Calculated properties

LiZnPS4 (lithium zinc thiophosphate) [I-4, no. 82] / r2SCAN meta-GGA / net magnetic moment μ 0.00 μB/atom